{"compound": "Ba2CuOsO6", "space_group": "I4/m, tetragonal", "method": "TM", "average DOS within approximately ±0.2 eV of the Fermi level [states/eV per atom]": 0.673, "spin polarization around the Fermi energy [%]": 56.54, "maximum local spin moment [μB]": 0.956}
{"compound": "RhAg3Cu4", "space_group": "P2/m, monoclinic", "system": "(001) plane strained biaxially by +1.6%", "method": "hybrid DFT (HSE06)", "average DOS within approximately ±0.2 eV of the Fermi level [states/eV per atom]": 0.359}
{"compound": "Hf2FeCd", "space_group": "P4/mmm, tetragonal", "system": "fixed Hf2FeIn cell", "method": "DFT (LDA)", "average DOS within approximately ±0.2 eV of the Fermi level [states/eV per atom]": 0.982, "average vF [10⁵ m/s]": 2.912}
{"compound": "Ti2MnPt2CuSn2", "space_group": "P-4m2", "method": "DFT-PBEsol", "average DOS within approximately ±0.2 eV of the Fermi level [states/eV per atom]": 0.624, "spin polarization around the Fermi energy [%]": -26.14, "isotropic shear modulus μ (Hill approximation) [GPa]": 47.34, "isotropic Young's modulus in the Voigt–Reuss–Hill (VRH) scheme [GPa]": 128.1, "elastic modulus C11 [GPa]": 207.7, "elastic modulus C12 [GPa]": 106.3}
{"compound": "CoPtRu2Si5", "space_group": "P3m1, trigonal", "system": "fixed CoPtNi2Si5 cell", "method": "vdW-DF-cx", "average DOS within approximately ±0.2 eV of the Fermi level [states/eV per atom]": 0.543}
{"compound": "FeB-type TiSi", "space_group": "Pnma", "system": "+1.5% shear strain between [010] and [001]", "method": "DFT-PBEsol", "average DOS within approximately ±0.2 eV of the Fermi level [states/eV per atom]": 0.299, "ΔE vs. the undeformed cell [meV atom⁻¹]": 1.009, "stress in shear [GPa]": 1.482}
{"compound": "B19 WIr", "space_group": "Pmma", "system": "+3.38% shear strain between [001] and [100]", "method": "HISS", "average DOS within approximately ±0.2 eV of the Fermi level [states/eV per atom]": 0.466, "average vF [10⁵ m/s]": 6.473}
{"compound": "NbNi2Si3", "space_group": "R3m", "method": "DFT (r2SCAN)", "average DOS within approximately ±0.2 eV of the Fermi level [states/eV per atom]": 0.430}
{"compound": "Nb2CrAg", "space_group": "P4/mmm, tetragonal", "method": "DFT-PBEsol", "average DOS within approximately ±0.2 eV of the Fermi level [states/eV per atom]": 1.043, "average vF [10⁵ m/s]": 2.607}
{"compound": "LaIrSbO6", "space_group": "P312, trigonal", "system": "(0001) plane strained biaxially by -4.5%", "method": "MS-B86bl", "average DOS within approximately ±0.2 eV of the Fermi level [states/eV per atom]": 0.555, "spin polarization around the Fermi energy [%]": -95.37, "maximum local spin moment [μB]": 0.639, "ΔE vs. the undeformed cell [meV atom⁻¹]": 46.36, "average in-plane normal stress (+ tensile, − compressive) [GPa]": -11.46}
{"compound": "B11 TiAu", "space_group": "P4/nmm", "system": "-3% biaxial strain in the (110) plane", "method": "TM", "average DOS within approximately ±0.2 eV of the Fermi level [states/eV per atom]": 0.509, "average vF [10⁵ m/s]": 4.039, "ΔE vs. the undeformed cell [meV atom⁻¹]": 36.88, "average in-plane normal stress (+ tensile, − compressive) [GPa]": -12.24}
{"compound": "Mg3La3Pt2Ni", "space_group": "P-62m, hexagonal", "method": "vdW-DF2", "average DOS within approximately ±0.2 eV of the Fermi level [states/eV per atom]": 0.785}
{"compound": "AgSb2Se4", "space_group": "R-3m, rhombohedral", "method": "DFT (LDA)", "remark": "doubtful", "average DOS within approximately ±0.2 eV of the Fermi level [states/eV per atom]": 0.454}
{"compound": "LiLaPt2Al2", "space_group": "P-3m1, trigonal", "method": "DFT (LDA)", "average DOS within approximately ±0.2 eV of the Fermi level [states/eV per atom]": 0.645}
{"compound": "Ta4TiCrFe2", "space_group": "P4/mmm", "system": "on the lattice of Ta4TiNbFe2", "method": "rMS-RPBEl", "average DOS within approximately ±0.2 eV of the Fermi level [states/eV per atom]": 0.634, "spin polarization around the Fermi energy [%]": 18.97, "maximum local spin moment [μB]": 1.140}
{"compound": "Ti2CoPd2Si4", "space_group": "P-3m1", "system": "+1.6% uniaxial strain along [11-20]", "method": "DFT (LDA)", "average DOS within approximately ±0.2 eV of the Fermi level [states/eV per atom]": 0.567, "ΔE vs. the undeformed cell [meV atom⁻¹]": 1.821, "uniaxial stress σ (positive in tension) [GPa]": 2.556}
{"compound": "V2Se3Te", "space_group": "R3m", "method": "rVV10", "average DOS within approximately ±0.2 eV of the Fermi level [states/eV per atom]": 0.401, "spin polarization around the Fermi energy [%]": -63.15, "maximum local spin moment [μB]": 0.950}
{"compound": "Rh3Zn2", "space_group": "R-3m, rhombohedral", "method": "DFT-PBEsol", "average DOS within approximately ±0.2 eV of the Fermi level [states/eV per atom]": 1.009}
{"compound": "CoIr3", "space_group": "Pm-3m, cubic", "method": "DFT (r2SCAN)", "average DOS within approximately ±0.2 eV of the Fermi level [states/eV per atom]": 1.374, "average vF [10⁵ m/s]": 4.124}
{"compound": "NbRu2Ni", "space_group": "P4/mmm, tetragonal", "system": "(100) plane strained biaxially by -2.4%", "method": "DFT-PBEsol", "average DOS within approximately ±0.2 eV of the Fermi level [states/eV per atom]": 0.817, "average vF [10⁵ m/s]": 4.327, "ΔE vs. the undeformed cell [meV atom⁻¹]": 22.94, "average in-plane normal stress (+ tensile, − compressive) [GPa]": -11.61}
{"compound": "Nb8Re", "space_group": "I4/mmm", "method": "DFT (LDA)", "average DOS within approximately ±0.2 eV of the Fermi level [states/eV per atom]": 1.072}
{"compound": "SnInO4", "space_group": "I-4m2, tetragonal", "system": "(110) plane strained biaxially by -3.6%", "method": "DFT-PBEsol", "average DOS within approximately ±0.2 eV of the Fermi level [states/eV per atom]": 1.127, "ΔE vs. the undeformed cell [meV atom⁻¹]": 10.44, "average in-plane normal stress (+ tensile, − compressive) [GPa]": -3.130}
{"compound": "cesium tetrafluoroaurate", "space_group": "P4/mmm, tetragonal", "method": "optB88-vdW", "average DOS within approximately ±0.2 eV of the Fermi level [states/eV per atom]": 0.161}
{"compound": "Ni3Co", "space_group": "P63/mmc", "method": "DFT-PBEsol", "average DOS within approximately ±0.2 eV of the Fermi level [states/eV per atom]": 1.534, "spin polarization around the Fermi energy [%]": -79.31, "maximum local spin moment [μB]": 1.723, "measured": "Ni3Co (Fm-3m): ordered moment = 1.9 μB (for Co, neutron diffraction)"}